Computed values

Within r²SCAN+rVV10, Ca2Sn2Se5 in Cmc21 is found to have a formation energy of -1.20 eV atom⁻¹.